Computed values

When TiF₄ on a clean germanium (100) surface, p(2×2) reconstruction with asymmetric (buckled) dimers (adsorbed without dissociation, 0.78/nm²) is calculated with r²SCAN+rVV10, the shortest Ti-Ge bond length between adsorbate and surface is 2.78 angstrom, the shortest F-Ge bond length between adsorbate and surface is 2.05 angstrom and the largest change in d(Ti–F) from the free to the adsorbed molecule is 0.199 angstrom.